Calculated properties

* LaAlGeO5 in C2/c, H substituting for O (3-fold site), 1 in 20: HSE06 calculated widest DOS gap near the Fermi level EF 5.257 eV, calculated energy of the lowest unoccupied state relative to the highest occupied state 0.000 eV
* LaAs5 in P21/m, neutral V(La), 36-atom cell, As-rich: r2SCAN+D3(BJ)-ATM formation energy 1.6 eV
* LaNi2Zn5 in Immm, (010) surface plane, 7.2 Å film: HSE06 work function φ 3.8 eV
* SbSe2 in R-3m, atomically thin sheet, 2 layers: r2SCAN+rVV10 calculated E_gap 0.0 eV
* Mg3La4Zn in P4/mmm, neutral Zn(La) (14-fold site), 32-atom cell: r2SCAN electronic density of states near the Fermi level (within about 0.4 eV) 0.968 states/eV per atom
* Pb2HgS2I2 in C2/m: r2SCAN+SOC (remark: doubtful: it includes the strain energy of another functional's geometry) ΔHf -0.6 eV/atom
* AgTlI2 in I4/mcm, neutral V(Tl), 32-atom cell, from the pure elements: vdW-DF-C09 (remark: doubtful: it includes the strain energy of another functional's geometry) formation energy 2.0 eV
* Li4AlGa3Se8 in I-4m2: r2SCAN (remark: doubtful) hole conductivity effective mass (directional harmonic mean) 0.758 m0
* LaAuAsH in P3m1, (11-20) surface plane, 8.7 Å film: sX-LDA electron affinity 3.9 eV
* Na2PbMnCl6 in R3, Cr(Mn), 1 in 4: SOGGA total spin moment ms of the cell 19 Bohr magnetons, maximum atom-resolved spin moment 4.397 Bohr magnetons
* Ti2Ni12AlGa in I4/mmm: r2SCAN+rVV10 calculated E_gap 0.0 eV
* Sc4SiSe3 in I4/mmm, (100) surface plane, 8.1 Å film: PBEsol work function φ 3.4 eV
* HfVAu4 in P4/mmm, (101) surface plane, 9.6 Å film: r2SCAN calculated E_gap 0.0 eV
* SiBiTe3 in P-31m: rev-vdW-DF2 hole conductivity effective mass (directional harmonic mean) 0.328 m0
* Y3MnAl3Ge2 in P-62m, (10-10) surface, 6.0 Å film: HISS (remark: not the ground state) electronic density of states near the Fermi level (within about 0.2 eV) 0.223 states/eV per atom, spin polarisation of the electronic states near the Fermi level -52.28 %, maximum atom-resolved spin moment 4.164 Bohr magnetons
* Ag4Pt5 in I4/mmm: r2SCAN volume per atom 16 Å³ per atom